DFT results

As dangling bond (backed by two Ga) with added Cl near the interface of Al2O3 on As-terminated GaAs(001), distance from interface 1 0.7 Å, within GaAs, upper (001) face ending in As and adjoining Al2O3 by HISS (remark: one site in one model; shallow levels aren't counted; a lower structure may be missing; the passivant doesn't stay bonded at the defect; the defect moves or rebonds away from this site) → thermodynamically stable charge state for all Fermi levels in the GaAs gap 0.00 e